Simulation summary

With LDA, we obtain for monoclinic HfO2 (remark: doubtful: it includes the strain energy of another functional's geometry) a total energy with respect to the Pca21 structure of -16.25 meV atom⁻¹.